{"formula": "TlCl", "sg": "Cmcm", "case": "-0.5% biaxial strain in the (100) plane", "xc": "DFT-PBEsol", "directionally averaged hole effective mass (harmonic mean) [m_e]": 0.453, "total energy per atom referenced to zero strain [meV atom⁻¹]": 0.184, "mean in-plane normal stress in the tension-positive convention [GPa]": -0.158, "experiment": "unstrained TlCl (CsCl structure, Pm-3m): hole mass 0.58 m_e (along parallel, polaron mass, X point)"}
{"formula": "SiO2", "sg": "Cc", "case": "-1.5% uniaxial strain along [100]", "xc": "PBE+D3", "remark": "doubtful", "directionally averaged hole effective mass (harmonic mean) [m_e]": 3.040}
{"formula": "Mg4Zn3O7", "sg": "Imm2", "xc": "AM05", "directionally averaged hole effective mass (harmonic mean) [m_e]": 2.268}
{"formula": "ordered Ge0.4Si0.6", "sg": "R-3m", "xc": "r2SCAN+SOC", "directionally averaged hole effective mass (harmonic mean) [m_e]": 0.172}